First-principles data

Q: What does HSE06 hybrid DFT give for neutral Rh_{Mg} in AlRhZrMg (F-43m, No. 216) (supercell size: 32 atoms) (remark: doubtful)?
A: The total magnetization of the cell is 0.250 μ_B and the largest single-site spin moment (m_max) is 0.101 μ_B.